Calculated properties

[DFT (r2SCAN)] monoclinic Ga3La2Rh [Cm]: ωp = 3.13 eV, Fermi velocity vF (rms) = 3.67 ×10⁵ m/s, λ × ρ0 = 21.0 ×10⁻¹⁶ Ω m², lowest free-carrier plasma energy = 2.30 eV, ωp,max = 4.05 eV, resistivity × MFP along the best axis = 13.2 ×10⁻¹⁶ Ω m²
[DFT (r2SCAN)] LaTiGe3 [P63/mmc]: ωp = 2.74 eV, Fermi velocity vF (rms) = 4.78 ×10⁵ m/s, λ × ρ0 = 34.7 ×10⁻¹⁶ Ω m², lowest free-carrier plasma energy = 2.70 eV, ωp,max = 2.82 eV, resistivity × MFP along the best axis = 31.2 ×10⁻¹⁶ Ω m²
[DFT (r2SCAN)] Sc4In3Sn [Pmma]: ωp = 3.05 eV, Fermi velocity vF (rms) = 3.52 ×10⁵ m/s, λ × ρ0 = 21.4 ×10⁻¹⁶ Ω m², lowest free-carrier plasma energy = 2.62 eV, ωp,max = 3.43 eV, resistivity × MFP along the best axis = 18.9 ×10⁻¹⁶ Ω m²
[DFT (r2SCAN)] tetragonal PtTiZr2 [P4/mmm]: ωp = 3.11 eV, Fermi velocity vF (rms) = 3.02 ×10⁵ m/s, λ × ρ0 = 16.8 ×10⁻¹⁶ Ω m², lowest free-carrier plasma energy = 3.06 eV, ωp,max = 3.13 eV, resistivity × MFP along the best axis = 16.3 ×10⁻¹⁶ Ω m²